| Crystal | System | Method | Conduction band minimum below the vacuum level [eV] |
|---|---|---|---|
| AgCuI2 | sheet | PBE+D3(BJ) | 3.40 |